Calculated properties

When AlHf2Be2Sb (space group P-6m2) (+0.8% biaxial strain in the (0001) plane) is calculated with rVV10, the DOS within ~0.2 eV of E_F is 0.174 states/eV per atom.

When LiNa5Se6 (space group P-62m) (at 6 GPa) is calculated with GGA-PBEsol, the volumetric strain is -14.79 %.